DFT results

Task: estimate the DD-PBE0 + transition-state theory with r2SCAN prefactors result for V_O defect in amorphous In-Ga oxide, In/Ga = 2/1 (180-atom supercell, sample 4) (remark: a learned potential made the glass; not checked against measurements).
Answer: log₁₀(D₀ / cm² s⁻¹) for charge state +2, 100–400 °C -1.3

Task: estimate the HSE06 (relaxed in HSE06) + transition-state theory with r2SCAN prefactors result for H interstitial in amorphous Ga2O3 (180-atom supercell, sample 7) (remark: a learned potential made the glass; the activation energy is too high, to judge by measurements).
Answer: log₁₀(D₀ / cm² s⁻¹) for charge state +1, 100–400 °C -1.8

Task: estimate the HSE06 (relaxed in HSE06) + transition-state theory with r2SCAN prefactors result for a-In-Ga-O (In:Ga = 1:1) containing an H_i defect (180-atom supercell, sample 8) (remark: a learned potential made the glass; the activation energy is too high, to judge by measurements).
Answer: log₁₀(D₀ / cm² s⁻¹) for charge state +1, 100–400 °C -1.0

Task: estimate the HSE06 + transition-state theory with r2SCAN prefactors result for a-In-Zn-O (In:Zn = 2:1) containing an H_i defect (168-atom supercell, sample 1) (remark: a learned potential made the glass; the activation energy is too high, to judge by measurements).
Answer: log₁₀(D₀ / cm² s⁻¹) for charge state +1, 100–400 °C -0.9